Calculated properties

We ran r2SCAN+U on CsRb₂CeCl₆ in #14 and found that its nearest neighbours (Ce–Cl) is 2.76 Å, its nearest neighbours (Rb–Cl) is 3.28 Å and its nearest neighbours (Cs–Cl) is 3.34 Å.